Calculated properties

At the HSE06 + transition-state theory with a kT/h prefactor level, an N vacancy near the interface of SiO₂ on the polar faces of Al₀.₂₅Ga₀.₇₅N (5.9 Å into the Al0.25Ga0.75N from interface 2, the N face, (000-1), of Al0.25Ga0.75N against SiO2, total charge +1, reaction: the N vacancy + H2 → 2 H on its cations) (remark: one path at one site in one model; the H2 is bound to the site; not checked against measurements) shows a common logarithm of the zero-point-corrected back-reaction rate in s⁻¹ at 125 °C of -14.9 and a common logarithm of the zero-point-corrected back-reaction rate in s⁻¹ at 400 °C of -3.3.

According to HSE06-D3(BJ) on r2SCAN+rVV10 geometries, an antiparallel bilayer of CdI2-type ZnBr2 on ZrS2 in AbC CbA stacking (sites labeled bottom to top, uppercase for anions and lowercase for cations, strained to the same lattice parameter) (remark: not checked against measurements; sensitive to the layer spacing, which this method didn't relax) has an E_tot − E_tot(AbC AcB stacking) of 86.40 meV per unit cell.

At the RPBE ΔSCF on r2SCAN+rVV10 geometries level, a surface N atom (bonded to 5 Ta, and to Zr of the adsorbate; 0.6 Å below the adsorbate-free surface's top heavy atom) beside intact adsorbed ZrCl4 on bare cubic TaN(100), distorted (coverage 0.65 per nm²) (remark: its lab check passed, but had no case like this; the thin slab distorts; the surface is metastable, as it has a lower form; the slab is probably too thin, so it may be 0.4 eV off) shows a N 1s core-level binding energy relative to EF (calibrated against one experimental peak) of 398.14 eV and a N 1s binding energy shift relative to the substrate peak of -0.31 eV.

According to TASK, HfOsGe (hafnium osmium germanide) in P6̄2m (remark: not checked against measurements; the lattice has imaginary phonons at 295 K in one or more functionals) has a ρ₀λ product along a (constant mean free path approximation) of 40.0 ×10⁻¹⁶ Ω m², a (ρ₀λ)_c, constant mean free path of 7.37 ×10⁻¹⁶ Ω m² and an orientation-averaged ρ₀λ figure of merit in the constant-mean-free-path approximation of 16.1 ×10⁻¹⁶ Ω m².

At the DD-r2SCAN level, Tc at the Zr position in monoclinic ZrO₂ in P2₁/c (total magnetic moment 2 μB for q = +1 and 3 μB for q = 0) shows a mass-weighted displacement ΔQ between charge states +1 and 0 of 3.53 amu^½ Å and a maximum atomic displacement between charge states +1 and 0 of 0.40 Å.

At the DD-PBE0 on HSE06 geometries level, Mg on Si's site next to Ti on Si's site in 4H-SiC in P63mc (4H polytype, charge 0, spin 1, on the quasi-cubic site of Si and the quasi-cubic site of Si, about C1 symmetry, nucleus: C with 3 Si at 1.85 to 1.87 Å and 1 Mg at 2.14 Å, with the most spin) (remark: the ground state is unsure) shows an isotropic ¹³C hyperfine coupling constant of 16.9 MHz, a ¹³C anisotropic hyperfine parameter b (A∥ = a + 2b) of 21.8 MHz and a site spin magnetisation (Voronoi-cell integration) of 0.463 electrons.

According to rev-vdW-DF2//r2SCAN+rVV10, the reaction O-H* + BF3 → O-BF2* + HF (first ligand exchange) on SiO₂(101) (α-cristobalite, 4.9 single silanols/nm²) (simulation cell of area 1.63 nm²) (remark: not checked against measurements) has a reactant adsorption energy (negative if bound) of -0.58 eV, an overall reaction energy ΔE (isolated reactants → isolated products) of 0.01 eV, a net energy change for adsorption plus surface reaction, starting from separated reactants and excluding product desorption of -0.52 eV and an energy required to desorb the gaseous product of 0.53 eV.

According to r²SCAN, Co migration by the vacancy mechanism in TiSi in Pnma (on Ti's site, paired with a vacancy of Ti, axes b < c < a) (remark: not checked against measurements; activation energies built on it missed their lab check) has an Em along [010] of 3.21 eV, an upper limit on the migration energy for diffusion in all three dimensions of 3.68 eV and a peak energy of the highest impurity–vacancy exchange step, measured from the most strongly bound impurity–vacancy pair of 1.23 eV.

According to rev-vdW-DF2, an adatom of Ga on free-standing monolayer 2H-MoTe2 (remark: not checked against measurements) has a formation energy for q = 0 with μ_Ga = E(bulk Ga) of 1.36 eV.

According to harmonic transition-state theory on RPBE//rev-vdW-DF2, cleavage of iodine from surface-bound AlI₃, with AlI₂ and I both staying adsorbed, on Ni₂Al₃(101̄1) terminated by aluminum (remark: it probably has a faster way to split) has a log₁₀ of the forward rate constant kf (s⁻¹) at 200 °C of 10.1, a log₁₀ of the forward rate constant kf (s⁻¹) at 300 °C of 10.6, a log₁₀ of the forward rate constant kf (s⁻¹) at 400 °C of 10.9, a 300 °C reverse rate constant per site at unit coverages, log10(k/s⁻¹) of 8.2 and a log₁₀ of the surface reaction probability per collision from the gas phase at 300 °C of 0.0.

According to r²SCAN, an O atom (bonded to 1 In and 2 Zn; 2.90 Å from the defect) at an O vacancy (charge +2; the missing O was bonded to 3 In and 1 Zn; nearest metals Zn at 2.1 Å, In at 2.2 Å, In at 2.4 Å, In at 2.6 Å and In at 3.5 Å) in amorphous In-Ga-Zn oxide (In:Ga:Zn = 2:1:3) (remark: such values missed their lab check; a learned potential made the glass; includes a lasting rearrangement of the glass) has an oxygen-17 quadrupolar coupling C_Q of 5.34 MHz and a quadrupolar asymmetry of 0.66.

At the harmonic transition-state theory on optB88-vdW//rev-vdW-DF2 level, the reaction MoH2Cp2* → MoH2(cyclo[CCHCHCHCH])(Cp)* + H* on Mo(110) precovered with 1.7 (Cp) per nm² (A = 1.75 nm²) (remark: the same calculation in rev-vdW-DF2 missed its lab check on clean surfaces' barriers; an adsorbate's ring lies on the surface, and has nearly left its metal; may be too fast, as any rise to the separated fragments isn't counted) shows a log₁₀ of the forward rate constant kf (s⁻¹) at 200 °C of 3.6, a log₁₀ of the forward rate constant kf (s⁻¹) at 300 °C of 5.3 and a log₁₀ of the forward rate constant kf (s⁻¹) at 400 °C of 6.4.

According to GGA-PBEsol, aluminum atoms randomly occupying copper lattice sites in intermetallic Cu₂Al₃ in P3̄m1 (15% of Cu sites, equivalent to 6.0 per 100 total lattice sites) (remark: a cell changed shape, which a film might not allow; it may no longer have this structure) has a typical Cu–Cu NN distance of 2.66 Å, a typical separation of Cu from its nearest Al neighbour of 2.44 Å and a typical Al–Al NN distance of 2.72 Å.

At the transition-state theory with Eckart tunneling on r2SCAN-D4//ωB97X-D3(BJ) level, the addition channel of the gas-phase OsO₄ + CH₃OH reaction leading to OsO₃(CH₃O)(OH) (remark: not checked against measurements; may be far slower at low pressure) shows a log₁₀ of the second-order rate constant (cm³ molecule⁻¹ s⁻¹) in the infinite-pressure limit at 100 °C of -24.7, a log₁₀ of the second-order rate constant (cm³ molecule⁻¹ s⁻¹) in the infinite-pressure limit at 200 °C of -22.4, a log₁₀ of the second-order rate constant (cm³ molecule⁻¹ s⁻¹) in the infinite-pressure limit at 300 °C of -20.8 and a log₁₀ of the second-order rate constant (cm³ molecule⁻¹ s⁻¹) in the infinite-pressure limit at 400 °C of -19.7.

According to ωB97M-V/SMD//B3LYP-D4, the cleavage of the In–P bond by HBr in water for the In(OH)₂(H₂O)-PH₂ cluster model of InP (reactants plus 3 explicit H2O, preformed etchant complex conc. 1 M, incoming group attaches to the metal first) (remark: this method missed its lab check; the metal has fewer neighbors than in many solids, so may react far more easily than its film; the metal may hold too few waters; ωB97M-V's barriers on metals are below measured ones) has a gas-phase electronic term ΔE‡_gas of the Gibbs energy of activation at 25 °C of 112.6 kJ mol⁻¹, an implicit solvation contribution to the free energy barrier at 25 °C of -12.6 kJ mol⁻¹, a thermal contribution to the activation enthalpy (excluding zero-point energy) at 25 °C of -5.0 kJ mol⁻¹ and a -TΔS term in the Gibbs free energy barrier at 25 °C of 10.8 kJ mol⁻¹.

According to HSE, S at the O position in α-quartz GeO₂ (global-minimum configuration found for each charge state) (remark: not checked against measurements) has an algebraically smallest eigenvalue of Pij, the elastic dipole tensor, in the 0 charge state (positive if the crystal expands) of 1.9 eV, an intermediate eigenvalue of the elastic dipole tensor in charge state 0 (positive for lattice expansion) of 2.9 eV and a P1 in the 0 charge state (elastic dipole principal values ordered P1 ≥ P2 ≥ P3, positive for dilatation of the crystal) of 7.6 eV.

At the PBEsol on r2SCAN+rVV10 geometries level, a shorted capacitor of polar (Pca21) ZrO2 (001) between Ti-ended TiN(111) electrodes (8 cation planes thick, rock-salt TiN strained to fit the film, abrupt single-domain model, polarization counted from cubic fluorite, with 1 O removed for each outermost cation at its top interface, polarized away from the top interface) (remark: the same calculation in HSE06 missed its lab check; a band edge is near the Fermi level in r2SCAN+rVV10, so carriers may spill into the film; electrons in the film probably pin an interface's barrier) shows an n-type Schottky barrier with polarisation pointing away from the interface of 0.93 eV, an n-type SBH (polarization into the interface) of 0.27 eV, a hole SBH at the interface on the tail side of the polarization vector of 2.94 eV and a hole barrier Φh at the interface with positive bound polarization charge of 3.61 eV.

At the ωB97M-V/SMD//B3LYP-D4 level, the cleavage of the Ge-O bond in GeF₃-OSi(OH)₃ (a model cluster for Ge silicate) by aqueous H₃PO₄ (1 M etchant, 3 more waters treated explicitly, associative channel) (remark: this method missed its lab check) shows a Gibbs free energy barrier at 25 °C (largest rise from the reactants or any preceding minimum) of 54.5 kJ mol⁻¹ and a log10 of the pseudo-first-order Eyring rate constant per bond in s⁻¹ at 25 °C and 1 mol/L etchant of 3.3.

At the r²SCAN level, a self-supporting film (orientation (0001), thickness 1.28 nm) of WC (tungsten carbide) in P6̄m2 (9 atomic layers, W-terminated on both sides, ordered N adlayer of 6.8 atoms/nm² on the top surface, T = 300 K, transport along [11̄00]) (remark: not checked against measurements) shows a ballistic-limit G/W (chemical potential shift Δμ = -0.2 eV) of 7.47 G₀/nm, a ballistic-limit G/W (chemical potential shift Δμ = -0.1 eV) of 7.15 G₀/nm, a ballistic-limit G/W (chemical potential shift Δμ = +0.1 eV) of 6.71 G₀/nm and a ballistic-limit G/W (chemical potential shift Δμ = +0.2 eV) of 5.49 G₀/nm.

According to RPBE//rev-vdW-DF2, HCO adsorbed on the (0001) face of ruthenium after preadsorption of 1.9 C5H4CH3 groups per nm² (A = 1.59 nm²) (remark: the same calculation in rev-vdW-DF2 missed its lab check on clean surfaces; an adsorbed state may be short-lived) has a ΔEf (vs. CH₄(g), H₂O(g), H₂(g)) of 1.81 eV.

At the RPBE level, a single Nb adatom at a type-A step edge (square microfacet) of Al(111) (remark: the adatom is metastable, as it's lower once it enters or rearranges the surface; functionals disagree on its spin) shows an E(step foot) − E(terrace) of -1.368 eV.

At the r2SCAN+rVV10 level, the ligand transfer F* + HI → I* + HF, which hands I to a top Al atom (originally bonded to 4 F and 2 O) on amorphous AlOF (cell area 1.39 nm²) (remark: one site of one small amorphous model; the starting site has a lower form) shows a ΔE_ZPE for the barrier measured from the adsorbed state of 0.03 eV, a zero-point contribution to the energy of the transition state above the separated reactants of 0.07 eV, a ΔZPE of adsorption before reaction of 0.05 eV and a ZPE correction to the reaction energy (separated reactants → separated products) of 0.05 eV.

According to r2SCAN ΔSCF on r2SCAN+rVV10 geometries, an O atom (bonded to H and C; accepting an H bond from O, donating an H bond to O) of intact adsorbed acetic acid on Al₂O₃(0001) (α phase, hydroxylated, terminal OH: 5.1 nm⁻², bridging OH: 5.1 nm⁻²) (surface coverage 0.73 nm⁻²) (remark: a bond of the surface opens) has an O 1s core-level binding energy (CLBE, from the surface's pre-adsorption vacuum level, aligned to one measured peak) of 539.99 eV, an O 1s binding energy shift relative to the substrate peak of 3.47 eV, an initial-state contribution to the O 1s core-level shift relative to the substrate peak of 2.82 eV and a final-state relaxation term in BE(O 1s) − BE(substrate O 1s) of 0.65 eV.

At the rev-vdW-DF2 level, inward B diffusion at Cu(110) (B coverage 1.8 atoms/nm², from the most stable surface site to the most stable subsurface site up to 2.15 Å deep) (remark: not checked against measurements; the saddle leads to a state with a displaced host atom) shows an Ea (overall, without ZPE) of 0.25 eV, a ΔZPE‡ of -0.02 eV and a frequency factor at 300 °C of 7.1e+12 s⁻¹.